Within HSE06 ΔSCF on r²SCAN+rVV10 geometries, a C atom (in a molecule with no bond to the surface; bonded to 2 H and 2 C; one of 5 alike) of intact adsorbed (1,5-cyclooctadiene)(ethylcyclopentadienyl)iridium on low-cristobalite SiO2 (101) facet terminated by single silanols at 4.9/nm² (surface coverage 0.61 nm⁻²) (remark: not checked against measurements) is found to have a core-level C 1s binding-energy shift (relative to C bonded to 2 H and 2 C in gaseous Ir(EtCp)(cod), a mean over 5 such atoms) of 0.03 eV. A C atom (bonded to H and 2 C; one of 5 alike) of intact adsorbed aniline on hydroxylated monoclinic HfO2(-111), with 2.3 terminal OH and 2.3 bridging OH per nm² (coverage 0.76 per nm²) was studied in HSE06 ΔSCF on r²SCAN+rVV10 geometries (remark: not checked against measurements), where its C 1s core-level shift (CLS) vs. C bonded to H and 2 C in gas-phase aniline, averaged over 5 such atoms equals -0.04 eV.